First-principles data

orthorhombic Cu2AgAu (Pmmm), neutral Ag antisite on the Cu site, pure-element reservoirs, 32-atom supercell | HSE06 (remark: doubtful: it includes the strain energy of another functional's geometry) | energy of formation 0.31 eV
trigonal RuI3 (P-31m), neutral I antisite on the Ru site, iodine-rich, 24 atoms/cell | r2SCAN+D3(BJ) (remark: doubtful: the reference from which the result counts may be unsound) | energy of formation 0.24 eV
La5Co2Ge (Fmmm), neutral Ge-on-Co antisite, 32-atom cell, from the pure elements | r²SCAN | energy of formation -2.46 eV
tetragonal TiHfN2 (I41/amd), neutral Hf-site vacancy, pure-element reservoirs, 32-atom supercell | MACE-MPA-0 (machine-learned potential) | energy of formation 3.15 eV